{"compound": "the transition state for diffusion of O into the Ti(0001) surface", "system": "1.9 O atoms/nm², between its most stable site up to 2.15 Å deep and that 2.15 to 4.3 Å deep", "method": "rev-vdW-DF2", "remark": "magnetic, but relaxed without spin", "height of O above the clean surface's top atoms [Å]": -1.46, "distance from O to the nearest Ti [Å]": 1.95, "Bader charge of O [e]": -1.36}
{"compound": "subsurface O_i in Ru(10-10)", "system": "7 O adatoms per cell (10.1 nm⁻²), the most weakly bound one moved to its preferred subsurface site no deeper than 2.15 Å while the rest remain adsorbed", "method": "rev-vdW-DF2", "height of O above the clean surface's top atoms [Å]": -0.57, "distance from O to the nearest Ru [Å]": 1.90, "distance from O to the nearest O [Å]": 2.33, "distance from O to the nearest other O of the layer [Å]": 2.33, "Bader charge of O [e]": -0.92}